Calculated properties

Task: estimate the hybrid DFT (HSE06) result for the NbCrGaC(11-20) surface in P63mc (d_slab = 4.5 Å) (remark: doubtful: it includes the strain energy of another functional's geometry).
Answer: surface energy 2.46 J/m2

Task: estimate the DFT (LDA) result for KAgF3 in Pnma.
Answer: density of states within about 0.4 eV of the Fermi level 0.281 states/eV per atom

Task: estimate the DFT (LDA) result for the Ca2AlF8(100) surface in C2/m (d_slab = 13.1 Å).
Answer: surface energy 0.77 J/m2

Task: estimate the DFT (r2SCAN) result for a (001)-cut slab of RhPt3In (film thickness ca. 8 Å, Miller indices {110} in the underlying tetragonal lattice, Cd substitution at the outermost In positions).
Answer: work function 5.05 eV

Q: What does DFT (r2SCAN) give for the V_In^0 defect (site 4 of 8) in In8N5As3 in P3m1 (48-atom host supercell, chemical potentials taken from the elemental phases)?
A: The formation energy is -0.04 eV.

Task: estimate the HSE06+D3(BJ) result for the V_Se^0 defect (site 1 of 3) in Ga2Se3 in C2/m (in the gallium-rich limit, using a cell of 30 atoms) (remark: doubtful: it includes the strain energy of another functional's geometry).
Answer: formation energy 1.73 eV

Q: What does r2SCAN+rVV10 give for Cr substituting for Mo in Ti2WMoTe8 in Pmm2 (1 in 4)?
A: The density of states within about 0.4 eV of the Fermi level is 0.594 states/eV per atom, the spin polarisation near the Fermi level is -2.20 %, the net spin moment of the cell is 2.908 μB and the largest spin moment on one atom is 3.107 μB.

Q: What does MACE-MPA-0 (machine-learned potential) give for the V_Na^0 defect in NaZnP in P63/mmc (24-atom host supercell, chemical potentials taken from the elemental phases)?
A: The formation energy is 1.25 eV.

Task: estimate the r2SCAN+D3(BJ)-ATM result for CaTe3O8 in C2/c.
Answer: formation energy -1.58 eV/atom

Experiment gives undoped Cu2ZnGeS4 (stannite, I-42m) a band gap of 2.25 eV (300 K, direct).
Task: estimate the r2SCAN+rVV10 result for the O_S defect in stannite-type Cu2ZnGeS4 (sublattice concentration 1/16).
Answer: calculated widest gap near the Fermi level 0.556 eV and calculated gap between filled and empty levels 0.556 eV

Q: What does PET-OMat-S (machine-learned potential) give for Ge14Sb2Se19 in P1 (close pair) (remark: doubtful: it includes the strain energy of another functional's geometry)?
A: The interaction energy of the pair (negative for attraction) is -0.529 eV.

Q: What does hybrid DFT (HSE06) give for MgSc2Co in P4/mmm?
A: The largest spin moment on one atom is 1.691 μB.